Computed values

AgScSiSe4 (#82) was studied in DFT-r2SCAN, where its hole mass (harmonic mean over directions) equals 1.735 m_e, its shear modulus (Hill average) equals 11.83 GPa, its Young's modulus (Hill average) equals 31.55 GPa, its elastic constant C11 equals 44.46 GPa and its elastic constant C12 equals 30.56 GPa.
the W-Rh-Cu-Ni compound W2Rh4CuNi (#129) was studied in DFT-PBEsol, where its density of states within about 0.4 eV of the Fermi level equals 0.717 states/eV per atom.
Sc4GaC2Bi (P-6m2) (on the lattice of Sc4GaC2Sb) was studied in DFT-HSE06, where its bulk modulus equals 109 GPa.
stannite Cu2HgSnSe4 (-1% (001) biaxial strain) was studied in DFT-r2SCAN, where its energy relative to the unstrained cell equals 1.017 meV/atom and its mean in-plane stress, positive in tension equals -0.602 GPa.
Within EAM (force field), the Al-W compound Al4W5 (#139) (remark: doubtful: it relaxed to a cell whose proportions differ from the given one's by over 8%) is found to have a shear modulus (Hill average) of 54.20 GPa, a Young's modulus (Hill average) of 146.7 GPa, an elastic constant C11 of 201.2 GPa, an elastic constant C12 of 159.9 GPa, an elastic constant C13 of 129.3 GPa and an elastic constant C33 of 259.2 GPa.
Within DFT-r2SCAN, Cs2NaSmCl6 (Fm-3m) is found to have a formation energy of -2.31 eV per atom.
CdSeO4 (#63) was studied in r2SCAN+rVV10, where its calculated smallest direct gap equals 3.025 eV.
Within DFT-PBEsol, the Mn-Au compound MnAu5 (#65) is found to have a density of 17.37 g/cm³, a mean distance to the nearest neighbour of 2.822 Å, a lattice constant a of 4.062 Å, a lattice constant b of 12.20 Å, a lattice constant c of 4.012 Å and a mean distance from the Au site to its 12 nearest neighbours of 2.866 Å.
D019 Ti3Sn (P63/mmc) was studied in SevenNet-l3i5 (machine-learned potential), where its volume equals 18.0 Å³ per atom.
BeCu2GeS4 (I-4) was studied in DFT-PBEsol, where its hole mass (harmonic mean over directions) equals 0.433 m_e and its median energy of the optical transitions equals 4.690 eV.
Within DFT-HSE06, Sr2Mg2ZnIn3Si4 (#8) is found to have a density of states within about 0.4 eV of the Fermi level of 0.204 states/eV per atom.
W2Mo2SeTe7 (#156) (+2% strain along [1-100], no Poisson relaxation) was studied in r2SCAN+rVV10, where its hole mass (harmonic mean over directions) equals 1.319 m_e, its energy relative to the unstrained cell equals 4.041 meV/atom and its uniaxial stress, positive in tension equals 2.621 GPa.
HgF (I4/mmm) (at 0.5 GPa) was studied in optPBE-vdW, where its lowest optical phonon at the zone centre (negative if imaginary) equals 41.59 cm⁻¹.
Within rVV10, GeCl3F3Si (C2/m) (at 2 GPa) is found to have a volume of 20.3 Å³ per atom.
Ga3Al2AsNP3 (#20) (+1.5% (001) biaxial strain) was studied in DFT-PBEsol, where its calculated smallest direct gap equals 0.949 eV.
the indium thallium fluoride InTlF6 (#148) was studied in DFT-HSE06, where its calculated band gap equals 4.68 eV.